compound; space group; system; functional; remark; result
GaCdPS; R3m; carbon-on-phosphorus substitution (C_P), in the growth that favours it most; r2SCAN with HSE06 band edges; -; "ΔE_f(q = 0) with the Fermi energy at the VBM 3.10 eV; ΔE_f(q = -1) with the Fermi energy at the VBM 3.16 eV"
Ga4HgP4Se; R3m; nitrogen-on-selenium substitution (N_Se), in the growth that favours it most; r2SCAN with HSE06 band edges; -; "ΔE_f(q = +1) with the Fermi energy at the VBM 3.70 eV; ΔE_f(q = 0) with the Fermi energy at the VBM 3.26 eV; ΔE_f(q = -1) with the Fermi energy at the VBM 3.31 eV"
AgMg2InS4; I-42m; In vacancy, in the growth that favours it most; r2SCAN with HSE06 band edges; further charges may be stable; ΔE_f(q = -3) with the Fermi energy at the VBM 8.98 eV
ScBiS3; P21/m; native sulfur interstitial (S_i), in the growth that favours it most; r2SCAN+rVV10 with HSE06 band edges; further charges may be stable; "ΔE_f(q = +4) with the Fermi energy at the VBM -0.13 eV; ΔE_f(q = +3) with the Fermi energy at the VBM 0.01 eV; ΔE_f(q = +2) with the Fermi energy at the VBM -0.23 eV; ΔE_f(q = +1) with the Fermi energy at the VBM 0.99 eV; ΔE_f(q = 0) with the Fermi energy at the VBM 0.75 eV; ΔE_f(q = -2) with the Fermi energy at the VBM 3.32 eV"
TmCsS2; R-3m; nitrogen-on-sulfur substitution (N_S), in the growth that favours it most; r2SCAN+rVV10 with HSE06 band edges; -; "ΔE_f(q = +3) with the Fermi energy at the VBM 1.54 eV; ΔE_f(q = +2) with the Fermi energy at the VBM 1.00 eV; ΔE_f(q = 0) with the Fermi energy at the VBM 2.56 eV; ΔE_f(q = -1) with the Fermi energy at the VBM 3.41 eV"
MgSnP2; I-42d; Sn on P's site, in the growth that favours it most; r2SCAN with HSE06 band edges; -; "ΔE_f(q = +2) with the Fermi energy at the VBM 1.47 eV; ΔE_f(q = +1) with the Fermi energy at the VBM 1.33 eV; ΔE_f(q = 0) with the Fermi energy at the VBM 1.77 eV; ΔE_f(q = -1) with the Fermi energy at the VBM 3.05 eV"
V2O5 (vanadium pentoxide); Cmcm; titanium-on-vanadium substitution (Ti_V), in equilibrium with the phases into which the crystal would decompose; r2SCAN+rVV10 with HSE06 band edges; -; "ΔE_f(q = +3) with the Fermi energy at the VBM -2.38 eV; ΔE_f(q = +2) with the Fermi energy at the VBM -1.90 eV; ΔE_f(q = +1) with the Fermi energy at the VBM -0.23 eV; ΔE_f(q = 0) with the Fermi energy at the VBM 2.30 eV; ΔE_f(q = -1) with the Fermi energy at the VBM 4.09 eV"
Zn2Ge2AsP3; C2; aluminum-on-germanium substitution (Al_Ge), in the growth that favours it most; r2SCAN with HSE06 band edges; -; "ΔE_f(q = 0) with the Fermi energy at the VBM 0.69 eV; ΔE_f(q = -1) with the Fermi energy at the VBM 0.72 eV"
Sc2ZnS4; Fd-3m; nitrogen-on-sulfur substitution (N_S), in the growth that favours it most; r2SCAN with HSE06 band edges; -; "ΔE_f(q = +1) with the Fermi energy at the VBM 2.34 eV; ΔE_f(q = -1) with the Fermi energy at the VBM 2.79 eV"
Be3ZnTe4; P-43m; fluorine-on-tellurium substitution (F_Te), in the growth that favours it most; r2SCAN with HSE06 band edges; -; "ΔE_f(q = +1) with the Fermi energy at the VBM 1.53 eV; ΔE_f(q = 0) with the Fermi energy at the VBM 3.27 eV; ΔE_f(q = -1) with the Fermi energy at the VBM 4.27 eV"
diamond cubic Si; Fd-3m; Ga on Si's site, in the growth that favours it most; r2SCAN with HSE06 band edges; -; "ΔE_f(q = 0) with the Fermi energy at the VBM 1.00 eV; ΔE_f(q = -1) with the Fermi energy at the VBM 1.15 eV"
Ga2Zn3CdAg2S8; P1; hydrogen interstitial (H_i), in the growth that favours it most; r2SCAN with HSE06 band edges; -; "ΔE_f(q = +1) with the Fermi energy at the VBM 0.13 eV; ΔE_f(q = -1) with the Fermi energy at the VBM 4.14 eV"